Calculated properties

Calculations on Ag1 Ir2 Ru3 (P3m1, No. 156) with optB88-vdW yield a DOS within ~0.2 eV of EF of 1.038 states/eV per atom.

Calculations on RuPdO2 (R-3m) with r²SCAN+rVV10 yield a DOS within ~0.2 eV of EF of 0.757 states/eV per atom and an average Fermi velocity of 3.105 10⁵ m/s.

Calculations on CGe2Si5 (P3m1) with GFN1-xTB (tight binding) yield a DOS within ~0.2 eV of EF of 0.096 states/eV per atom.

With OFR2, we obtain for Y3O (R-3c) a DOS within ~0.2 eV of EF of 1.050 states/eV per atom.

Calculations on Ba1 Cu1 Pt1 (P-6m2, No. 187) (constrained to the BaPtZn lattice) with BLYP yield a DOS within ~0.2 eV of EF of 0.370 states/eV per atom and an average Fermi velocity of 6.478 10⁵ m/s.

Calculations on S4 Ta1 W1 (P-6m2, No. 187) with BEEF-vdW yield a DOS within ~0.2 eV of EF of 0.417 states/eV per atom.

Calculations on In1 Ni3 Sn2 (P6/mmm, No. 191) ((0001) biaxial strain, ε = -3%) with WC yield a DOS within ~0.2 eV of EF of 0.391 states/eV per atom.

Calculations on Ag1 Au2 Co1 In1 (P3m1, No. 156) with TM yield a DOS within ~0.2 eV of EF of 0.560 states/eV per atom, a near-EF spin polarization of -43.04 % and a largest on-site spin moment of 1.776 μB.

With rev-vdW-DF2, we obtain for Ba2ScO3 (Immm) (-0.75% uniaxial strain along [001]) a DOS within ~0.2 eV of EF of 0.129 states/eV per atom, a strain energy per atom of 0.448 meV per atom and a uniaxial stress (tension positive) of -1.054 GPa.

Calculations on Ge2 Ni1 Ru1 Sr1 (I-4m2, No. 119) with r²SCAN yield a DOS within ~0.2 eV of EF of 0.324 states/eV per atom, a polarization-averaged intraband plasma energy of 3.705 eV, a bare in-plane plasma frequency ωp,ab of 3.388 eV, a c-axis unscreened plasma energy of 4.269 eV, a ⟨ρλ⟩ (orientational average) of 20.80 10⁻¹⁶ Ω m² and a ρ0λ within the basal plane of 22.72 10⁻¹⁶ Ω m².

With r²SCAN, we obtain for As1 Ga2 In1 N2 (P3m1, No. 156) ((10-10) biaxial strain, ε = +3.6%) a DOS within ~0.2 eV of EF of 0.097 states/eV per atom, a strain energy per atom of 25.82 meV per atom and an avg. in-plane stress (+ = tension) of 6.589 GPa.

With HISS, we obtain for Hf2 N4 Ti1 Zr1 (P4mm, No. 99) a DOS within ~0.2 eV of EF of 0.301 states/eV per atom.